Simulation summary

formula & symmetry & case & theory & electron affinity [eV] \\
\hline
trigonal Ga$_2$SeS & P3m1, No. 156 & sheet, 2 layers & RPBE+D3 & 3.6 \\